{"formula": "one Ir atom on free-standing monolayer 1H-MoSe2 with one Mo vacancy", "xc": "r2SCAN+rVV10", "remark": "this method missed its lab check", "binding energy (at its deepest site, against the free atom, positive if bound) [eV]": 10.29, "energy relative to the free atom (at the transition state for passing through) [eV]": -5.77, "energy relative to bulk Ir (at its deepest site) [eV]": -2.71, "energy relative to bulk Ir (at the transition state for passing through) [eV]": 1.81, "energy relative to an adatom on the pristine sheet (at its deepest site) [eV]": -7.39, "energy relative to an adatom on the pristine sheet (at the transition state for passing through) [eV]": -2.87}
{"formula": "Mg-doped polar orthorhombic ZrO2 (Pca2₁) with Mg on 3.12% of cation sites and charge-compensating vacancies on 1.56% of O sites", "case": "film orientation (001), biaxial strain -3%, alloy model: one Zr31MgO63 SQS, domain state: single, tensor axes: 1 = long axis, 3 = P direction from the fluorite reference", "xc": "r2SCAN+rVV10", "remark": "not checked against measurements; functionals disagree widely", "piezoelectric constant e33 [C/m²]": -0.28}